intermetallic Cu2Au2Ga (space group Cmc2_1) by r²SCAN => permittivity at 633 nm (ε1) -11, permittivity at 633 nm (ε2) 18
yttrium magnesium rhodium arsenide Y2MgRh4As3 (space group P-4m2) by r²SCAN => permittivity at 633 nm (ε1) 3.4, permittivity at 633 nm (ε2) 14
calcium ruthenium boride CaRuB4 (space group Cmmm) by r²SCAN => permittivity at 633 nm (ε1) 8.1, permittivity at 633 nm (ε2) 16
Y3PtAgAuIn3 (space group P-6) by r²SCAN => permittivity at 633 nm (ε1) -1.6, permittivity at 633 nm (ε2) 23
intermetallic Mg3ZnGa (space group P1) by r²SCAN => permittivity at 633 nm (ε1) -30, permittivity at 633 nm (ε2) 24
BaSrPtAl (space group R3m) by r²SCAN+rVV10 => permittivity at 633 nm (ε1) -7.9, permittivity at 633 nm (ε2) 9.4
intermetallic LaPtZn (space group P-62m) by r²SCAN => permittivity at 633 nm (ε1) -4.6, permittivity at 633 nm (ε2) 19
Au3Ga2Bi (space group Pmmn) by r²SCAN => permittivity at 633 nm (ε1) -13, permittivity at 633 nm (ε2) 27
titanium sulfide Ti5S2 (space group C2/c) by r²SCAN => permittivity at 633 nm (ε1) 0.10, permittivity at 633 nm (ε2) 24
intermetallic La2Cu3Au2 (space group C2/m) by r²SCAN => permittivity at 633 nm (ε1) -8.6, permittivity at 633 nm (ε2) 13
intermetallic ZrPd (space group Cmcm) by r²SCAN => permittivity at 633 nm (ε1) -2.9, permittivity at 633 nm (ε2) 18
intermetallic Ca2AgAl3 (space group P6_3/mmc) by r²SCAN => permittivity at 633 nm (ε1) -1.8, permittivity at 633 nm (ε2) 16
CuSe2 (space group P63/mmc) by r²SCAN => permittivity at 633 nm (ε1) 3.3, permittivity at 633 nm (ε2) 16
rubidium silver fluoride Rb3Ag2F6 (space group I4/mmm) by r²SCAN => permittivity at 633 nm (ε1) 1.1, permittivity at 633 nm (ε2) 0.37
lanthanum magnesium platinum silicide La2MgPt4Si3 (space group P-4m2) by r²SCAN => permittivity at 633 nm (ε1) -1.6, permittivity at 633 nm (ε2) 12
Ag6CdTe4 (space group I-42m) by r²SCAN+rVV10 => permittivity at 633 nm (ε1) 16, permittivity at 633 nm (ε2) 9.9